Computed values

GGA-PBEsol gives Y3C [Immm] a density of states N(E) averaged over approximately E_F ± 0.2 eV of 1.314 states/eV per atom and an avg. Fermi velocity v_F of 2.135 10⁵ m/s. GGA-PBEsol gives a (110)-oriented slab of ordered Ba0.75Ca0.25 (t ≈ 14 Å, outermost Ba atoms replaced with Sr) a density of states N(E) averaged over approximately E_F ± 0.2 eV of 1.304 states/eV per atom. SOGGA predicts that the YbPt3(111) surface [Pm-3m, no. 221] (film 9.3 angstroms in thickness) has a density of states N(E) averaged over approximately E_F ± 0.2 eV of 1.026 states/eV per atom. HSE predicts that the Nb2WTiC4(11-20) surface [R3m, no. 160] (film 6.2 angstroms in thickness) has a density of states N(E) averaged over approximately E_F ± 0.2 eV of 0.312 states/eV per atom. HSE gives the LaZr2Sn(001) surface [Cmcm, no. 63] (film 8.8 angstroms in thickness) a density of states N(E) averaged over approximately E_F ± 0.2 eV of 1.029 states/eV per atom. BLYP gives the (110) surface of Ti4AuZn [P4/mmm] (4.2 Å film) a density of states N(E) averaged over approximately E_F ± 0.2 eV of 1.566 states/eV per atom. r²SCAN gives the Pd6Cu2Ge(100) surface [C2/m, no. 12] (film 8.0 angstroms in thickness) (remark: doubtful) a density of states N(E) averaged over approximately E_F ± 0.2 eV of 0.566 states/eV per atom. GGA-PBEsol gives the RuCo6(10-11) surface [R-3, no. 148] (film 4.1 angstroms in thickness) a density of states N(E) averaged over approximately E_F ± 0.2 eV of 1.444 states/eV per atom, a DOS spin polarization near E_F of -41.56 % and a largest local spin magnetic moment μ_spin of 1.945 μ_B. HSE gives a (100)-oriented slab of TaWAu (t ≈ 8 Å, outermost Au atoms replaced with Cu) a density of states N(E) averaged over approximately E_F ± 0.2 eV of 0.543 states/eV per atom. HSE gives the Ni2Cu(001) surface [C2/c, no. 15] (film 10.1 angstroms in thickness) (remark: doubtful: the cells may be in different spin or electronic states, so their differences needn't come from the stated change) a density of states N(E) averaged over approximately E_F ± 0.2 eV of 0.229 states/eV per atom, a DOS spin polarization near E_F of 7.49 % and a largest local spin magnetic moment μ_spin of 0.973 μ_B. GGA-PBEsol predicts that ZrPdIn2 [P4/mmm, no. 123] has a density of states N(E) averaged over approximately E_F ± 0.2 eV of 0.415 states/eV per atom, an avg. Fermi velocity v_F of 5.984 10⁵ m/s, a G_H of 47.20 GPa, a VRH-averaged elastic modulus E of 125.0 GPa, an elastic stiffness c11 of 162.3 GPa and an elastic stiffness c12 of 89.77 GPa. HSE gives the (010) surface of Ni3Si4 [C2/m] (9.0 Å film) a density of states N(E) averaged over approximately E_F ± 0.2 eV of 0.320 states/eV per atom.